Simulation summary

Formula; Case; Theory; Remark; non-dissociative adsorption energy (negative if bound) [eV]
non-crystalline SiO₂ with 4.1 surface OH groups per square nanometer; (1,3-cyclohexadiene)(p-cymene)ruthenium adsorbed, lateral cell area: 1.45 nm²; HSE06-D3(BJ)//r²SCAN+rVV10; "not checked against measurements; one patch of a glass that a learned potential made; the slab has a lower form"; -1.37
amorphous Si₃N₄ with 4.3 NH₂ and 4.3 NH per 100 Å² of surface; "bis(ethylcyclopentadienyl)ruthenium adsorbed on a full inhibitor layer of acetylacetone (enol) (bound by Hacac + NH2* → C5H7O2* + NH3; 3.4 per nm²), less one molecule per cell,, lateral cell area: 1.16 nm²"; ωB97M-V//r²SCAN+rVV10; "not checked against measurements; one patch of a glass that a learned potential made; the slab has a lower form"; -0.94
bare tungsten(110); "(cyclopentadienyl)tris(dimethylamido)hafnium adsorbed on a full inhibitor layer of (dimethylamino)trimethylsilane (bound by SiMe3(NMe2) → SiC5H14N* + ½ H2; 2.0 per nm²), lateral cell area: 1.48 nm²"; rev-vdW-DF2//r²SCAN+rVV10; not checked against measurements; -0.61
non-crystalline Al₂O₃ with 7.2 surface OH groups per square nanometer; GaCl3 adsorbed, lateral cell area: 1.11 nm²; HSE06-D3(BJ)//r²SCAN+rVV10; "not checked against measurements; includes a surface proton's move; one patch of a glass that a learned potential made; the slab has a lower form"; -2.32
bare ruthenium(0001); "pentakis(dimethylamido)tantalum adsorbed on a full inhibitor layer of acetic acid (bound by AcOH → C2H3O2* + ½ H2; 7.6 per nm²), lateral cell area: 1.57 nm²"; optB88-vdW//r²SCAN+rVV10; not checked against measurements; -0.84
non-crystalline HfO₂ with 6.7 surface OH groups per square nanometer; "bis(cyclopentadienyl)dimethylhafnium adsorbed on a full inhibitor layer of (dimethylamino)trimethylsilane (bound by SiMe3(NMe2) + H* → SiC3H9* + C2H7N; 2.5 per nm²), less one molecule per cell,, lateral cell area: 1.19 nm²"; optB88-vdW//r²SCAN+rVV10; "not checked against measurements; one patch of a glass that a learned potential made"; -1.28